Calculated properties

Crystal	Space group	Case	Method	Remark	Result
AsSb<sub>2</sub>Sc<sub>4</sub>Te	P2/m, #10	-	SOGGA	-	density of states within about 0.4 eV of the Fermi level 0.355 states/eV per atom
HfN<sub>6</sub>NbTi<sub>4</sub>	Pm, #6	Zr<sub>Ti</sub> center (site 4 of 4), site fraction 1/8	OFR2	doubtful: it includes the strain energy of another functional's geometry	substitution energy 0.26 eV
AlCoFe<sub>4</sub>	-	(110)-oriented film, thickness ≈ 8 Å, Sn substituted for the outermost Al	DFT-HSE06	-	largest spin moment on one atom 3.179 μB
Ra2SrPo3	P-3m1	-	DFT-r2SCAN	-	elastic constant C13 20.23 GPa; elastic constant C33 42.33 GPa; elastic constant C44 22.40 GPa; Poisson's ratio (Hill average) 0.257; longitudinal speed of sound in a polycrystal 2.657 km/s; transverse speed of sound in a polycrystal 1.520 km/s
LaSeO3F	P21/m	-	HSE12s	-	theoretical band gap 6.01 eV
LiScPdGe	F-43m	Lu substituting for Sc, 25% Lu	CAM-B3LYP	doubtful: differences from other cells or methods may come from unequal k-meshes, smearings or other settings	theoretical widest gap near the Fermi level 2.841 eV; theoretical gap between filled and empty levels 2.841 eV
SrMnPdAs2	I-4m2	(100) surface, 6.2 Å film	DFT-HSE06	-	density of states within about 0.2 eV of the Fermi level 0.346 states/eV per atom; spin polarisation near the Fermi level 28.40 %; largest spin moment on one atom 4.041 μB
NbZn<sub>6</sub>Zr	P4/mmm, #123	Ag<sub>Zn</sub> center (next to 4 Nb and 8 Zn), site fraction 1/24	BEEF-vdW	-	density of states within about 0.4 eV of the Fermi level 0.604 states/eV per atom
γ-CMo	-	Co<sub>Mo</sub> center, site fraction 1/18	DFT-PBEsol	-	substitution energy 2.40 eV
Cd2Zn2Se3Te	Cm	-	r²SCAN+rVV10	-	theoretical widest gap near the Fermi level 1.115 eV; theoretical gap between filled and empty levels 1.115 eV
MnFe2Pt2Ni5	C2/m	neutral Pt vacancy, 30-atom cell, from the pure elements	MACE-MPA-0 (machine-learned potential)	-	defect formation energy 1.75 eV
FrCrSe2	R-3m	(11-20) surface, 3.9 Å film	DFT-PBEsol	-	surface energy 0.22 J/m²